Computed values

r2SCAN predicts that Co2Zn (I4/mmm) has a formation energy of 0.02 eV/atom.
r2SCAN gives Co4Be2GeSi (P4/mmm) a formation energy of -0.34 eV/atom.